First-principles data

We ran hybrid DFT (HSE06) on a chlorine atom occupying an oxygen lattice site in SrWO₄ (No. 125) and found that its transition level above valence band (+1/0) is 3.44 eV and its transition level below conduction band (+1/0) is 1.90 eV.
When a barium atom occupying a thallium lattice site in Rb₃Tl₂I₅ (No. 12) (Δμ at the growth limit of lowest defect ΔH_f) is calculated with r2SCAN+rVV10 with HSE06 band edges, the formation energy with Fermi level in mid gap is 0.19 eV.
We ran r2SCAN+rVV10 with HSE06 band edges on N on S's site in InSbS3 (Pnma) (site 4c at 0.31 0.25 0.21) and found that its transition level above valence band (+3/-1) is 0.74 eV and its transition level below conduction band (+3/-1) is 1.40 eV.
When the (100) face of Sc₆Ga₂CO (No. 123) (Sc₄CO-terminated, with Sc₂Ga₂ beneath) is calculated with DFT (r2SCAN), the work function is 3.4 eV.
When the (001) surface of ZrAl3-type Pd3In (I4/mmm) (ending in 2 Pd over PdIn) is calculated with DFT (r2SCAN), the work function is 4.9 eV.
We ran DFT (r2SCAN) on the (101) face of ScTi₂Ga₄ (No. 139) (terminated by 2 Ga, with Ti beneath) and found that its work function is 4.5 eV.
When a lanthanum atom occupying a strontium lattice site in SrTiN₂ (No. 129) is calculated with hybrid DFT (HSE06) (remark: further charges may be stable), the transition level above valence band (+1/0) is 1.96 eV and the transition level below conduction band (+1/0) is 0.00 eV.
We ran r2SCAN+U on the (101̄1) face of O3-type NaCrO₂ (terminated by a half layer of Na, with O beneath, from the bulk band edges) and found that its ionization energy is 3.7 eV.
When yttrium on the gallium site in Y₄Ga₂O₉ (No. 14) (Wyckoff position 4e at (0.09, 0.67, 0.39)) is calculated with DD-RSH-CAM, the transition level above valence band (0/-2) is 5.86 eV and the transition level below conduction band (0/-2) is 1.03 eV.
When the (100) surface of ScPd5S (P4/mmm) (ending in half a plane of ScPd2 over Pd3S) is calculated with DFT (r2SCAN), the surface energy is 1.4 J/m2.
When the calcium self-interstitial in Ca₂ZnN₂ (No. 139) is calculated with r2SCAN with HSE06 band edges (remark: further charges may be stable), the zero phonon line (electron capture at charge +2) is 0.97 eV, the relaxation energy (electron capture at charge +2) is 0.37 eV, the mean phonon energy (electron capture at charge +2) is 39 meV, the lower bound on the Huang Rhys factor (electron capture at charge +2) is 9.7, the classical barrier to nonradiative capture (electron capture at charge +2) is 0.24 eV and the emission peak if radiative (electron capture at charge +2) is 0.60 eV.
When a silicon atom occupying an arsenic lattice site in Sr₃As₄ (No. 43) (at (0.09, 0.5, 0.0) on the 16b Wyckoff position) is calculated with r2SCAN+rVV10 with HSE06 band edges, the emission width at 300 K (hole capture at charge -1) is 0.25 eV.
We ran r2SCAN with HSE06 band edges on Cu on Zn's site in zinc-blende ZnS (F-43m) (remark: further charges may be stable) and found that its transition level above valence band (0/-1) is 1.51 eV and its transition level below conduction band (0/-1) is 1.86 eV. Experiment gives ZnS (zinc blende, F-43m) a defect level above the valence band of 1.2 eV (for Cu, acceptor).
When silicon on the carbon site in 4H-SiC is calculated with DFT (r2SCAN), the transition level above valence band (+1/0) is 0.05 eV.
When the (11̄0) face of C₁₂H₁₀Eu₂O₁₆ (No. 2) (H-terminated, with a half layer of O and H beneath, from the bulk band edges) is calculated with r2SCAN+rVV10, the ionization energy is 7.0 eV.
We ran hybrid DFT (HSE06) on the (011) face of CsDyZnSe₃ (No. 63) (Zn-terminated, with Se, Se, Se and Cs beneath, from the bulk band edges) (remark: 4f levels left out) and found that its electron affinity is 2.6 eV.